| compound | case | functional | Hirshfeld charge on the S atom [e] | Hirshfeld charge on each ethoxo ligand [e] | Hirshfeld spin population on the S atom | lowest Hirshfeld spin population on one ethoxo ligand | highest Hirshfeld spin population on one ethoxo ligand |
|---|---|---|---|---|---|---|---|
| gaseous S(OEt)2⁺ | doublet, cation of: diethoxosulfur | ωB97X-D3(BJ) | 0.52 | 0.24 | 0.61 | 0.17 | 0.21 |